## C₁₈H₂₆MgN₈O₁₀S₂ (space group P1̄)
r²SCAN results
non-SOC r2SCAN band gap: 3.61 eV

## RbHg₅Cl₁₁ (rubidium mercury chloride) (space group C2/m)
r²SCAN+rVV10 results
mean net atomic charge of Rb from Bader analysis: 0.88 e
mean net atomic charge of Hg from Bader analysis: 0.90 e
mean net atomic charge of Cl from Bader analysis: -0.49 e

## CeRhPbH2 (space group P63/mmc)
r²SCAN results
interband contribution to ε_2 at 0.5 eV: 35
interband contribution to ε_2 at 0.75 eV: 24
interband contribution to ε_2 at 1 eV: 22
interband contribution to ε_2 at 1.25 eV: 17
interband contribution to ε_2 at 1.5 eV: 12
interband contribution to ε_2 at 2 eV: 7.3

## Pd5Al2 (space group Ibam)
r²SCAN results
mean net atomic charge of Pd from Bader analysis: -0.76 e
mean net atomic charge of Al from Bader analysis: 1.91 e

## Rb₃KRu₂O₈ (rubidium potassium ruthenium oxide) (space group P3̄m1)
r²SCAN results
mean net atomic charge of Rb from Bader analysis: 0.88 e
mean net atomic charge of K from Bader analysis: 0.87 e
mean net atomic charge of Ru from Bader analysis: 2.07 e
mean net atomic charge of O from Bader analysis: -0.96 e

## Rh₃AuGe₄ (rhodium gold germanide) (space group Pm)
r²SCAN results
σ_abs/V for a small spherical nanoparticle in water at λ = 400–700 nm: 11 μm²/μm³
σ_abs/V for a small spherical nanoparticle in water at λ = 700–1350 nm: 3.8 μm²/μm³

## Ca₂UHfN₄ (calcium uranium hafnium nitride) (space group P2/m)
r²SCAN results
mean Bader atomic volume of calcium: 12.1 Å3
mean Bader atomic volume of uranium: 16.6 Å3
mean Bader atomic volume of hafnium: 11.3 Å3
mean Bader atomic volume of nitrogen: 15.0 Å3

## Rh₂NbSn intermetallic (space group I4/mmm)
r²SCAN results
plasma frequency: 3.68 eV
RMS Fermi velocity: 3.87 ×10⁵ m/s
product of resistivity and mean free path: 16.1 ×10⁻¹⁶ Ω m²
minimum plasma frequency: 3.37 eV
largest intraband plasma frequency: 3.82 eV
ρλ product along the best axis: 14.6 ×10⁻¹⁶ Ω m²

## L12 Mn3Rh (space group Pm-3m)
r²SCAN results
ΔH_f: -0.33 eV/atom

## TiCo₂ intermetallic (space group P6₃/mmc)
r²SCAN results
hyperbolic bandwidth: 0.00 eV
avg. Im ε_inter for λ from 800 to 2500 nm: 61

## Y₃PtO (yttrium platinum oxide) (space group Cmcm)
r²SCAN results
electric field gradient V_zz at O: 1.27 ×10²¹ V/m²
O quadrupolar asymmetry parameter η_Q: 0.67
abs(C_Q) for O: 0.784 MHz
highest-frequency O NQR line: 0.219 MHz

## Ti₆NSe₂ (space group C2/m)
r²SCAN results
mean Bader atomic volume of titanium: 12.7 Å3
mean Bader atomic volume of nitrogen: 11.8 Å3
mean Bader atomic volume of selenium: 21.8 Å3

## Rb₄La₃PuSe₈ (rubidium lanthanum plutonium selenide) (space group R3̄m)
r²SCAN+rVV10 results
Pu spin moment magnitude (with SOC): 4.67 μB
total m_s (with SOC): 4.85 μB per formula unit

## Pt₈Ge (platinum germanide) (space group I4/mmm)
r²SCAN results
D(E_F): 1.11 per eV per atom

## SmCoSi₃ (samarium cobalt silicide) (space group I4mm)
r²SCAN results
mean net atomic charge of Sm from Bader analysis: 1.55 e
mean net atomic charge of Co from Bader analysis: -1.02 e
mean net atomic charge of Si from Bader analysis: -0.18 e

## La₃Cu₂ intermetallic (space group I4/mmm)
r²SCAN results
G: 20.3 GPa
E: 52.4 GPa
ν: 0.29
ρ: 6.70 g/cm3
hydrostatic bulk modulus: 40.9 GPa
universal anisotropy index (5G_V/G_R + K_V/K_R − 6): 0.07

## Cu4AlS4 (space group I-42m)
r²SCAN results
remark: metallic, and in good metals electrons carry most of the heat
B/G: 2.51
longitudinal acoustic velocity: 5.23 km/s
shear-wave speed c_s: 2.67 km/s
mean acoustic wave velocity: 2.99 km/s
characteristic Debye temperature Θ: 346 K
minimal lattice thermal conductivity (k_min): 0.89 W m-1 K-1

## Cu₂Zn₃(SO₄)₂(OH)₆·4H₂O (space group P1̄)
r²SCAN results
effective electron mass in the b direction: 17 m0

## Li₃AmAs₂ (lithium americium arsenide) (space group P3̄m1)
r²SCAN results
atomic volume: 18.2 Å^3/atom

## Hf₃PdAu₂Al₃ intermetallic (space group P6̄2m)
r²SCAN results
electric field gradient V_zz at Hf: -15.5 ×10²¹ V/m²
Hf quadrupolar asymmetry parameter η_Q: 0.83
abs(C_Q) for Hf: 1261 MHz
highest-frequency Hf NQR line: 250 MHz
electric field gradient V_zz at Pd: -4.17 ×10²¹ V/m²
Pd quadrupolar asymmetry parameter η_Q: 0.00

## TiCu₂Zn₃ intermetallic (space group P6₃/mmc)
r²SCAN results
D(E_F): 0.42 per eV per atom

## AuInS₂ (gold indium sulfide) (space group P2/c)
r²SCAN results
abs(C_Q) for S: 8.34 MHz
highest-frequency S NQR line: 4.40 MHz

## Y₅PtAu₂ intermetallic (space group Pbam)
r²SCAN results
optical reflectivity R at 450 nm: 44 %
optical reflectivity R at 550 nm: 51 %
optical reflectivity R at 633 nm: 54 %
optical reflectivity R at 650 nm: 54 %

## CaMgB₁₄ (calcium magnesium boride) (space group Imma)
HSE results
theoretical minimum vertical gap between the valence and conduction bands: 2.11 eV
theoretical E_g^SOC: 1.77 eV

## Ag₃TaSe₄ (silver tantalum selenide) (space group P4̄3m)
r²SCAN+rVV10 shifted to the HSE06 gap results
direct optical absorption coefficient α at λ = 589 nm: 0.00 per μm
theoretical maximum power conversion efficiency of a 0.5 μm thick solar cell from direct absorption: 3.9 %

## GdCuAs₂ (gadolinium copper arsenide) (space group P4/nmm)
r²SCAN results
product of resistivity and electron mean free path along the least favourable axis: 753 ×10⁻¹⁶ Ω m²

## Mg₂Rh₂Zn intermetallic (space group P4/mbm)
r²SCAN results
electric field gradient V_zz at Mg: 1.79 ×10²¹ V/m²
Mg quadrupolar asymmetry parameter η_Q: 0.72
abs(C_Q) for Mg: 8.61 MHz
highest-frequency Mg NQR line: 2.39 MHz
electric field gradient V_zz at Rh: 6.85 ×10²¹ V/m²
Rh quadrupolar asymmetry parameter η_Q: 0.44

## Mg(BC₄N₄)₂·2H₂O (space group I4̄2d)
r²SCAN+rVV10 results
bulk elastic modulus: 23 GPa

## Li5NiCl8 (space group Cmmm)
r²SCAN+U shifted to the HSE06 gap results
refractive index along the a axis at 589 nm: 1.35
n_b(589 nm): 1.52
refractive index along the c axis at 589 nm: 1.58

## TiW intermetallic (space group P2₁/m)
r²SCAN results
hyperbolic bandwidth: 0.00 eV
avg. Im ε_inter for λ from 800 to 2500 nm: 52

## C₅H₆N₂O₄ (space group P1̄)
r²SCAN+rVV10 results
single-crystal elastic constant C24: 1.7 GPa
single-crystal elastic constant C25: 1.2 GPa
single-crystal elastic constant C26: -12.8 GPa
single-crystal elastic constant C34: 6.7 GPa
single-crystal elastic constant C35: 9.7 GPa
single-crystal elastic constant C36: -0.1 GPa

## NaAmP2S6 (space group P-1)
r²SCAN results
atomic volume: 23.6 Å^3/atom